formula  symmetry  theory  computed energy gap [eV]
AgCu2SbS4  I-42m  hybrid DFT (HSE06)  0.5